Computed values

NbTa₃B (151) surface (Cmcm) | r2SCAN+rVV10 | surface energy 3.33 J/m2
In₂AuCa (010) surface (Cmcm) | DFT (r2SCAN) | surface energy 0.72 J/m2
Mg3Fe8Cd (R3m), (02-21) surface | DFT (r2SCAN) | surface energy 1.70 J/m2
Tb (terbium) (R-3m), (01-18) face | r2SCAN+rVV10 | surface energy 1.20 J/m2
Ag₂RuSc₈ (40-3) surface (C2/m) | DFT (r2SCAN) | surface energy 1.29 J/m2
Li3ZnF6 (R3), (10-17) surface | r2SCAN+rVV10 | surface energy 0.52 J/m2
In₃AsP₂ (13-3) surface (Cc) | DFT (r2SCAN) | surface energy 0.67 J/m2
Al₂Zn₃S₆ (11-23) surface (R3) | r2SCAN+rVV10 | surface energy 0.76 J/m2
Nb₃Ti₅ (103) surface (P4/mmm) | DFT (r2SCAN) | surface energy 2.02 J/m2
BeCdSe₂ (010) surface (Pna2₁) | r2SCAN+rVV10 | surface energy 0.50 J/m2
Hf₂Sc₃Sb₃ (10-12) surface (P6₃/mcm) | DFT (r2SCAN) | surface energy 1.29 J/m2
SrBiMn2O6 (I4mm), (001) surface | r2SCAN+rVV10 | surface energy 1.02 J/m2
Mo₆Ta₅Hf (100) surface (Immm) | r2SCAN+rVV10 | surface energy 3.04 J/m2
In₂MgCu₂S₅ (010) surface (Cm) | r2SCAN+rVV10 | surface energy 0.71 J/m2
Mn₂Cu₃Ba₄O₄S₄ (010) surface (Ibam) | DFT (r2SCAN) | surface energy 0.68 J/m2
Sr₆ScGaB₆O₁₈ (02-21) surface (R-3) | DFT (r2SCAN) | surface energy 1.03 J/m2
Bi₂Pt₂Cs (001) surface (I4/mmm) | r2SCAN+rVV10 (remark: perhaps lowered by a distortion) | surface energy 0.39 J/m2
Zn₃O(SO₄)₂ (zinc oxysulfate) (P2₁/m), (001) face | DFT (r2SCAN) | surface energy 0.58 J/m2
Ga₂AgLi₂ (01-15) surface (R-3m) | DFT (r2SCAN) | surface energy 0.60 J/m2
Au₃Ag₅ (221) surface (Cmmm) | DFT (r2SCAN) | surface energy 0.92 J/m2
SnHf₂ (010) surface (Pnma) | r2SCAN+rVV10 | surface energy 1.89 J/m2
GaV₃N (001) surface (Cmcm) | DFT (r2SCAN) | surface energy 2.14 J/m2
ordered TbSe₀.₅S₀.₅ (02-21) surface (R3m) | DFT (r2SCAN) | surface energy 1.13 J/m2
Ir₂USi₂ (104) surface (I4/mmm) | DFT (r2SCAN) | surface energy 1.88 J/m2
Sn₄NiEr (061) surface (Cmmm), spin-unpolarized | DFT (r2SCAN) (remark: perhaps lowered by a distortion) | surface energy 0.77 J/m2
RbNbTeO6 (Imma), (110) surface | DFT (r2SCAN) | surface energy 1.09 J/m2
Sn₂Mg₄Na (100) surface (P4₂/mnm) | DFT (r2SCAN) (remark: perhaps lowered by a distortion) | surface energy 0.54 J/m2
Rb2InGe4As7 (Cm), (401) surface | DFT (r2SCAN) | surface energy 0.35 J/m2
Cu₂PbO₂ (021) surface (C2/c) | r2SCAN+rVV10 | surface energy 0.83 J/m2
V₂B (211) surface (I4/m) | DFT (r2SCAN) | surface energy 3.40 J/m2
PtCs₂C₂ (21-30) surface (P-3m1) | DFT (r2SCAN) | surface energy 0.31 J/m2
weberite-type Na₂Te₂O₇ (110) surface | DFT (r2SCAN) | surface energy 1.02 J/m2